First-principles data

PBE0-D3(BJ)//ωB97X-D3(BJ) gives the gas-phase dissociative ionization e⁻ + Co(NH2)(cod) → Co(NH2) + cod⁺ + 2 e⁻ (cod: 1,5-cyclooctadiene) (remark: not checked against measurements) a minimum energy thermochemically required for the reaction at 0 K of 10.41 eV.
CCSD(T)//ωB97X-D3(BJ) gives the gas-phase ion-pair formation e⁻ + AsMe2(OtBu) → AsMe2⁻ + OtBu⁺ (rearranged) + e⁻ (remark: not checked against measurements) a minimum energy thermochemically required for the reaction at 0 K of 8.46 eV.
PBE0-D3(BJ)//ωB97X-D3(BJ) predicts that the gas-phase dissociative ionization e⁻ + Ga(NH2)(NHtBu)2 → Ga(NH2)(NHtBu)⁺ + NHtBu + 2 e⁻ (remark: not checked against measurements) has a minimum energy thermochemically required for the reaction at 0 K of 9.53 eV.
CCSD(T)//ωB97X-D3(BJ) gives the gas-phase dissociative ionization e⁻ + BMe3(SMe2) → BMe2(SMe2) + CH3⁺ + 2 e⁻ (remark: not checked against measurements) a minimum energy thermochemically required for the reaction at 0 K of 13.62 eV.
CCSD(T)//ωB97X-D3(BJ) gives the gas-phase ion-pair formation e⁻ + GeCl2(NEtMe) → GeCl2⁻ + NEtMe⁺ (rearranged) + e⁻ (remark: not checked against measurements) a minimum energy thermochemically required for the reaction at 0 K of 5.07 eV.
PBE0-D3(BJ)//ωB97X-D3(BJ) gives the electron-impact appearance of F⁺ from gaseous NbF5(py), with neutral NbF4(py) and 2 e⁻ as co-products (py: pyridine) (remark: not checked against measurements) a minimum energy thermochemically required for the reaction at 0 K of 22.68 eV.
CCSD(T)//ωB97X-D3(BJ) predicts that the gas-phase dissociative ionization e⁻ + SbH(tBu)2 → SbH(tBu) + tBu⁺ + 2 e⁻ (remark: not checked against measurements) has a minimum energy thermochemically required for the reaction at 0 K of 8.88 eV.
CCSD(T)//ωB97X-D3(BJ) gives dissociative electron attachment to gas-phase SnCl4(PH3) giving SnCl3(PH3)⁻ (a weakly bound complex of fragments) + Cl (remark: not checked against measurements) a minimum energy thermochemically required for the reaction at 0 K of -0.68 eV.
r²SCAN-D4//ωB97X-D3(BJ) gives the gas-phase ion-pair formation e⁻ + CoCp(CO)(SMe2) → CoCp(CO)⁻ + Me2S⁺ + e⁻ (remark: not checked against measurements; the double hybrid and the other functionals disagree; a ground state's spin is unsure) a minimum energy thermochemically required for the reaction at 0 K of 8.44 eV.
r²SCAN-D4//ωB97X-D3(BJ) gives the gas-phase dissociative ionization e⁻ + AlCl2(NMe2) → AlCl2 + NMe2⁺ (rearranged) + 2 e⁻ (remark: not checked against measurements) a minimum energy thermochemically required for the reaction at 0 K of 9.68 eV.
PBE0-D3(BJ)//ωB97X-D3(BJ) predicts that the gas-phase dissociative electron attachment e⁻ + Co(CO)(NO)(NMe3) → Co(NO)(NMe3)⁻ (as loosely held pieces) + CO (remark: not checked against measurements) has a minimum energy thermochemically required for the reaction at 0 K of 1.67 eV.
r²SCAN-D4//ωB97X-D3(BJ) gives the gas-phase dissociative electron attachment e⁻ + Co(iPr-amd)2 → Co(iPr-amd) + iPr-amd⁻ (iPr-amd: N,N'-diisopropylacetamidinato) (remark: not checked against measurements) a minimum energy thermochemically required for the reaction at 0 K of 2.32 eV.
B2GP-PLYP-D3(BJ)//ωB97X-D3(BJ) predicts that the gas-phase dissociative ionization e⁻ + LaCl3(PMe3) → LaCl2(PMe3) + Cl⁺ + 2 e⁻ (remark: not checked against measurements) has a minimum energy thermochemically required for the reaction at 0 K of 18.56 eV.
PBE0-D3(BJ)//ωB97X-D3(BJ) predicts that the gas-phase ion-pair formation e⁻ + Pt(CO)3(SMe2) → Pt(CO)3⁻ + Me2S⁺ + e⁻ (remark: not checked against measurements) has a minimum energy thermochemically required for the reaction at 0 K of 7.56 eV.
CCSD(T)//ωB97X-D3(BJ) gives the gas-phase dissociative electron attachment e⁻ + Ti(NMe2)(OH)3 → Ti(NMe2)(OH)2 + OH⁻ (remark: not checked against measurements) a minimum energy thermochemically required for the reaction at 0 K of 2.92 eV.
ωB97M-V//ωB97X-D3(BJ) gives the gas-phase ion-pair formation e⁻ + Ti(OMe)3(OSiMe3) → Ti(OMe)2(OSiMe3)⁺ + OCH3⁻ + e⁻ (remark: not checked against measurements) a minimum energy thermochemically required for the reaction at 0 K of 9.13 eV.